Simulation summary

the aqueous cleavage of the Si-Si bond of SiF3-Si(OH)3 (a cluster model of silicon) by HF, 3 further explicit waters, etchant at 1 mol/L, associative path; ωB97M-V/SMD//B3LYP-D4 (remark: this method missed its lab check); electronic energy of the post-reactive complex measured from the reactants at infinite separation -199.4 kJ/mol
wet-etch step in which aqueous HF₂⁻ breaks the Ge-O bond of the GeO₂ cluster model Ge(OGeH₃)(OH)₂-OGeH₃, 3 further explicit waters, etchant at 1 mol/L, associative path; ωB97M-V/SMD//B3LYP-D4 (remark: this method missed its lab check); electronic energy of the post-reactive complex measured from the reactants at infinite separation -92.9 kJ/mol
Si–O bond cleavage in SiF₃-OSi(OH)₃ (a cluster model of SiO₂) by F⁻ in aqueous solution, 1 further explicit water, etchant at 1 mol/L, associative path; ωB97M-V/SMD//B3LYP-D4 (remark: this method missed its lab check; with so few waters the separated reactants lie too high, so the etchant seems too reactive); electronic energy of the post-reactive complex measured from the reactants at infinite separation -127.1 kJ/mol
aqueous-phase scission of the molybdenum–oxygen bond in MoO₂(OH)-OMoO₂OH (a molecular model for MoO₃) by H₃PO₄, no further explicit waters, etchant at 1 mol/L, a path on which the metal first binds the new group; ωB97M-V/SMD//B3LYP-D4 (remark: this method missed its lab check; includes the metal's uptake of water; the metal may hold too few waters; forms with a further bridge, which can be much lower, were left out); electronic energy of the post-reactive complex measured from the reactants at infinite separation -44.6 kJ/mol
wet-etch step in which aqueous HF₂⁻ breaks the Mo-O bond of the MoO₃ cluster model MoO₂(OH)-OMoO₂OH, 6 further explicit waters, etchant at 1 mol/L, a path on which the metal first binds the new group; ωB97M-V/SMD//B3LYP-D4 (remark: this method missed its lab check; includes the metal's uptake of water; the metal may hold too few waters; forms with a further bridge, which can be much lower, were left out); electronic energy of the post-reactive complex measured from the reactants at infinite separation -115.6 kJ/mol
aqueous-phase scission of the zirconium–oxygen bond in Zr(OH)₃-OZr(OH)₃ (a molecular model for ZrO₂) by HF, no further explicit waters, etchant at 1 mol/L, a path on which the metal first binds the new group; ωB97M-V/SMD//B3LYP-D4 (remark: this method missed its lab check; includes the metal's uptake of water; the metal may hold too few waters; forms with a further bridge, which can be much lower, were left out); electronic energy of the post-reactive complex measured from the reactants at infinite separation -68.8 kJ/mol
aqueous cleavage of the Si-N bond of SiCl(OH)2-NHSiH3 (a cluster model of nitride with leftover Cl) by OH⁻ with N(CH3)4⁺, 3 further explicit waters, etchant at 1 mol/L, its parts already together, associative path; ωB97M-V/SMD//B3LYP-D4 (remark: this method missed its lab check); electronic energy of the post-reactive complex measured from the reactants at infinite separation -130.7 kJ/mol